Simulation summary

Task: estimate the scalar-relativistic ωB97M-V result for a free pair of neutral aluminum and rubidium atoms (lowest electronic state found, relative to the separate atoms) (remark: not checked against measurements).
Answer: potential energy of interaction with the atoms 0.5 Å apart 1007.8 eV, potential energy of interaction with the atoms 0.6 Å apart 575.9 eV, potential energy of interaction with the atoms 0.7 Å apart 343.4 eV, potential energy of interaction with the atoms 0.8 Å apart 220.2 eV, potential energy of interaction with the atoms 0.9 Å apart 149.9 eV and potential energy of interaction with the atoms 1 Å apart 105.1 eV

Q: What does scalar-relativistic CCSD(T) give for a free pair of neutral scandium and tantalum atoms (lowest electronic state found, relative to the separate atoms) (remark: not checked against measurements; lacks spin-orbit coupling, which matters here; less sure, as one determinant describes the pair poorly)?
A: The potential energy of interaction with the atoms 2 Å apart is -0.538 eV.

Q: What does scalar-relativistic Hartree-Fock give for a free pair of neutral lanthanum and mercury atoms (lowest electronic state found, relative to the separate atoms) (remark: not checked against measurements)?
A: The potential energy of interaction with the atoms 2.6 Å apart is 1.311 eV, the potential energy of interaction with the atoms 2.8 Å apart is 0.660 eV and the potential energy of interaction with the atoms 3 Å apart is 0.345 eV.

Task: estimate the scalar-relativistic CCSD(T) result for a free pair of neutral potassium and lead atoms (lowest electronic state found, relative to the separate atoms) (remark: not checked against measurements).
Answer: potential energy of interaction with the atoms 0.45 Å apart 2977.6 eV, potential energy of interaction with the atoms 0.6 Å apart 1247.2 eV, potential energy of interaction with the atoms 0.7 Å apart 738.9 eV, potential energy of interaction with the atoms 0.8 Å apart 452.1 eV and potential energy of interaction with the atoms 0.9 Å apart 288.4 eV

Task: estimate the scalar-relativistic CCSD(T) result for a free pair of neutral fluorine and neon atoms (lowest electronic state found, relative to the separate atoms) (remark: not checked against measurements).
Answer: potential energy of interaction with the atoms 0.07 Å apart 11654.0 eV, potential energy of interaction with the atoms 0.1 Å apart 6914.5 eV, potential energy of interaction with the atoms 0.125 Å apart 4847.7 eV, potential energy of interaction with the atoms 0.15 Å apart 3570.1 eV, potential energy of interaction with the atoms 0.2 Å apart 2156.6 eV and potential energy of interaction with the atoms 0.25 Å apart 1413.5 eV

Task: estimate the scalar-relativistic MP2 result for a free pair of neutral molybdenum and platinum atoms (lowest electronic state found, relative to the separate atoms) (remark: not checked against measurements).
Answer: potential energy of interaction with the atoms 0.9 Å apart 403.6 eV and potential energy of interaction with the atoms 1 Å apart 242.7 eV

Q: What does scalar-relativistic r2SCAN give for a free pair of neutral boron and argon atoms (lowest electronic state found, relative to the separate atoms) (remark: not checked against measurements)?
A: The potential energy of interaction with the atoms 1.3 Å apart is 7.742 eV, the potential energy of interaction with the atoms 1.4 Å apart is 5.248 eV, the potential energy of interaction with the atoms 1.5 Å apart is 3.666 eV, the potential energy of interaction with the atoms 1.6 Å apart is 2.631 eV, the potential energy of interaction with the atoms 1.8 Å apart is 1.427 eV and the potential energy of interaction with the atoms 2 Å apart is 0.786 eV.

Q: What does scalar-relativistic r2SCAN give for a free pair of neutral potassium and rhenium atoms (lowest electronic state found, relative to the separate atoms) (remark: not checked against measurements; lacks spin-orbit coupling, which matters here)?
A: The potential energy of interaction with the atoms 1.6 Å apart is 11.47 eV, the potential energy of interaction with the atoms 1.8 Å apart is 5.208 eV, the potential energy of interaction with the atoms 2 Å apart is 2.747 eV, the potential energy of interaction with the atoms 2.2 Å apart is 1.269 eV, the potential energy of interaction with the atoms 2.4 Å apart is 0.410 eV and the potential energy of interaction with the atoms 2.6 Å apart is -0.097 eV.

Task: estimate the scalar-relativistic LDA result for a free pair of neutral niobium and platinum atoms (lowest electronic state found, relative to the separate atoms) (remark: not checked against measurements; lacks spin-orbit coupling, which matters here).
Answer: potential energy of interaction with the atoms 1.1 Å apart 143.6 eV, potential energy of interaction with the atoms 1.2 Å apart 86.72 eV, potential energy of interaction with the atoms 1.3 Å apart 51.23 eV, potential energy of interaction with the atoms 1.4 Å apart 28.77 eV, potential energy of interaction with the atoms 1.5 Å apart 14.69 eV and potential energy of interaction with the atoms 1.6 Å apart 5.885 eV

Task: estimate the scalar-relativistic Hartree-Fock result for a free pair of neutral potassium and thallium atoms (lowest electronic state found, relative to the separate atoms) (remark: not checked against measurements; lacks spin-orbit coupling, which matters here).
Answer: potential energy of interaction with the atoms 1.6 Å apart 21.78 eV, potential energy of interaction with the atoms 1.8 Å apart 11.60 eV, potential energy of interaction with the atoms 2 Å apart 6.313 eV, potential energy of interaction with the atoms 2.2 Å apart 3.466 eV, potential energy of interaction with the atoms 2.4 Å apart 1.909 eV and potential energy of interaction with the atoms 2.6 Å apart 1.072 eV

Q: What does scalar-relativistic LDA give for a free pair of neutral sulfur and technetium atoms (lowest electronic state found, relative to the separate atoms) (remark: not checked against measurements)?
A: The potential energy of interaction with the atoms 0.25 Å apart is 7483.6 eV, the potential energy of interaction with the atoms 0.3 Å apart is 4919.9 eV, the potential energy of interaction with the atoms 0.35 Å apart is 3424.5 eV, the potential energy of interaction with the atoms 0.4 Å apart is 2420.8 eV, the potential energy of interaction with the atoms 0.45 Å apart is 1722.6 eV and the potential energy of interaction with the atoms 0.5 Å apart is 1258.5 eV.

Q: What does scalar-relativistic ωB97M-V give for a free pair of neutral sulfur and barium atoms (lowest electronic state found, relative to the separate atoms) (remark: not checked against measurements)?
A: The potential energy of interaction with the atoms 0.25 Å apart is 9226.8 eV, the potential energy of interaction with the atoms 0.3 Å apart is 6115.5 eV, the potential energy of interaction with the atoms 0.35 Å apart is 4118.6 eV, the potential energy of interaction with the atoms 0.4 Å apart is 2885.8 eV, the potential energy of interaction with the atoms 0.45 Å apart is 2098.3 eV and the potential energy of interaction with the atoms 0.5 Å apart is 1573.1 eV.